DFT results

Q: What does PBEsol+DMFT give for Ba4NiO6 [R-3c]?
A: The largest lasting moment of a d shell in the paramagnet is 0.028 μB and the largest instantaneous moment of a d shell is 1.203 μB.

Task: estimate the r2SCAN+rVV10 result for a neutral Y vacancy (site 2 of 2) in Y2Sc5InN8 [R3m] (48-atom cell) (remark: doubtful: the moment doesn't fit the electron count, so bands are partly filled on this k-mesh).
Answer: net spin moment of the cell 1.626 μB and largest spin moment on one atom 0.318 μB

Task: estimate the optB86b-vdW result for a H(i) (q = 0) center in GaMgPd2 [P4/mmm, #123] (32-site supercell).
Answer: density of states within about 0.4 eV of the Fermi level 0.345 states/eV per atom

Q: What does optB88-vdW give for W substituting for Bi (site 1 of 2) in InBi4Te7 [P-3m1] (8.33% W)?
A: The density of states within about 0.4 eV of the Fermi level is 0.201 states/eV per atom.

Task: estimate the DFT (PBEsol) result for Mo5W7 [C2/m, #12].
Answer: bulk modulus 306 GPa

Task: estimate the hybrid DFT (HSE06) result for an In(Sr) center (10-fold site) in O8Sr3V2 [R-3m, #166] (16.7% In doping) (remark: doubtful).
Answer: calculated widest gap near the Fermi level 1.824 eV, net spin moment of the cell 0.500 μB and largest spin moment on one atom 0.239 μB
In the lab, undoped O8Sr3V2 (rhombohedral, R-3m) shows an optical gap of 3.85 eV (fundamental absorption boundary, optical absorption).

Q: What does r2SCAN+D3(BJ) give for a 2D sheet of Cl2Se2Th [C2/m, #12] (1L)?
A: The ionization potential is 6.23 eV.

Task: estimate the DFT (PBEsol) result for a V(Al) (q = 0) center in Al2Fe7 [P-3m1, #164] (36-site supercell).
Answer: density of states within about 0.4 eV of the Fermi level 0.885 states/eV per atom, spin polarisation near the Fermi level -3.01 %, net spin moment of the cell 57.24 μB and largest spin moment on one atom 2.373 μB

Task: estimate the DFT (PBEsol) result for PrMo2Si2C [P4/mmm].
Answer: density of states within about 0.4 eV of the Fermi level 0.535 states/eV per atom

Q: What does r2SCAN+rVV10 give for a N(O) center in C2OZr3 [C2/m, #12] (1 out of 6)?
A: The substitution energy is 1.84 eV.

Q: What does hybrid DFT (HSE06) give for the (110) surface of Ta4NbMo5 [P4/mmm] (6.8 Å film) (remark: doubtful: it includes the strain energy of another functional's geometry)?
A: The surface energy is 3.09 J/m².

Q: What does r2SCAN+D4 give for Ag2Al4Cu [Imm2, #44]?
A: The density of states within about 0.4 eV of the Fermi level is 0.317 states/eV per atom.

Q: What does PBEsol+DMFT give for Ti substituting for Zr in ZrCo2Al [Fm-3m] (1 in 8)?
A: The largest lasting moment of a d shell in the paramagnet is 0.377 μB and the largest instantaneous moment of a d shell is 1.575 μB.

Q: What does DFT (PBEsol) give for a (010) film of NiAgSe3 (about 12 Å thick (on the ordered crystal's own axes), with Te for the outermost Se)?
A: The mean distance to the nearest neighbour is 2.405 Å, the height between the outermost atoms is 10.73 Å and the distance from a replaced site to the nearest atom of the rest of the film is 2.472 Å.

Task: estimate the hybrid DFT (HSE06) result for a (11-20)-oriented surface of O6Pd2Zr [P-31m, #162] (film 10.2 angstroms in thickness).
Answer: mean distance to the nearest neighbour 1.945 Å, distance between the film's outermost nuclei 9.219 Å and shortest distance between two atoms 1.903 Å

Q: What does HLE16 give for Ag2Rb2Se4Th [C2/m, #12]?
A: The calculated widest gap near the Fermi level is 1.246 eV and the calculated gap between filled and empty levels is 1.246 eV.